| formula | system | method | remark | surface ionization energy at the positive end of the polarization [eV] | VBM depth below the vacuum level of the negative polar face [eV] | E_vac − E_CBM at the positive polar face [eV] | χ (P⁻ surface) [eV] | calculated band gap (counting any surface states) [eV] |
|---|---|---|---|---|---|---|---|---|
| isolated slab with 8 metal-atom layers built from bulk ferroelectric Pca21 ZrO2 in the (011) orientation | 38 Å² surface cell with 1 × (3 O removed, 2 N substituted in) on each side, polar along [001] | r²SCAN+rVV10 | not checked against measurements; it may have no barrier to the lower form; only metastable; the k-mesh can miss a band edge | 4.63 | 5.57 | 2.21 | 3.15 | 2.42 |
| isolated slab with 6 metal-atom layers built from bulk ferroelectric Pca21 HfO2 in the (001) orientation | c-axis polarization, per 26 Å² cell: 1 extra Cl⁻ on the positive side, 1 extra H⁺ on the negative side | one-shot HSE06 on r²SCAN+rVV10 orbitals and geometries | not checked against measurements; sensitive to the arrangement of H; the k-mesh can miss a band edge | 7.59 | 7.19 | 2.60 | 2.20 | 4.99 |
| isolated slab with 12 metal-atom layers built from bulk ferroelectric Pca21 Hf0.5Zr0.5O2 in the (001) orientation | Ps along c, interleaved Hf and Zr atomic layers, H⁺(ads) on the negative surface and OH⁻(ads) on the positive, 1 each per 26 Å² cell | r²SCAN+rVV10 | not checked against measurements; sensitive to the arrangement of H; the k-mesh can miss a band edge | 6.95 | 6.33 | 2.92 | 2.30 | 4.02 |